* amorphous In-Zn-O with In:Zn = 1:5, Zn atom (bonded to 5 O; to 4 O without the defect; 3.83 Å from the defect) at an O vacancy (charge +2; the missing O was bonded to 2 In and 2 Zn; nearest metals Zn at 2.3 Å, Zn at 2.4 Å, In at 2.4 Å, In at 2.7 Å and Zn at 2.9 Å): HSE06 on r2SCAN geometries (remark: such values missed their lab check; a learned potential made the glass) ⁶⁷Zn quadrupole coupling constant (C_Q) 21.8 MHz
* hexagonal Ru (P6_3/mmc), cleavage fracture on a (0001) plane decorated with Ta_Ru substitutional defects, tantalum sheet concentration 3.95/nm², equivalent to 1 in every 4 primitive planar cells, neutral supercell, split at an interlayer distance of 2.13 Å: PBEsol on rescaled r2SCAN geometries (remark: not checked against measurements) relaxed work of separation W_sep (both surfaces combined) 6.03 J m-2
* near-interface Ge vacancy in SiO2/Si0.75Ge0.25(001) (Si0.75Ge0.25 pseudomorphic to Si), 4.7 Å into Si0.75Ge0.25 from interface 2, local environment 1 Ge + 3 Si: hybrid DFT (HSE06) (remark: one site in one model; a nearby site is lower; a lower state of another sort isn't counted; this method missed its lab check) effective correlation energy U for defect charge q = +1 0.33 eV
* bare Ta(110), N atom (in H3NSi3; bonded to 3 Si, and to 2 Ta of the surface) of reacted trisilylamine (split into H3NSi3 (on Ta) and 6 × H (on Ta)), coverage 0.81 per nm²: r2SCAN on r2SCAN+rVV10 geometries (remark: other products may be lower) net Bader charge of the nitrogen atom in the ground state -2.21 e, final-state Bader charge of N, including the core-hole charge -1.74 e, number of electrons gained by the adsorbate on core-hole formation from Bader analysis, which overestimates the charge transfer 0.90